Simulation summary

CdZn4S2Se3 (Imm2, #44) by HSE06 → heat of formation -0.9 eV per atom
Na3Mn2BiO6 (C2, #5), (001) in-plane biaxial strain of +0.75% by r2SCAN → a-axis lattice constant 5.840 Å, unit-cell edge length b 9.399 Å, c-axis lattice parameter 5.816 Å, crystal density 5.431 g/cm^3, average nearest-neighbor distance 2.069 Å, distance from oxygen to the closest atom in its first coordination shell 1.934 Å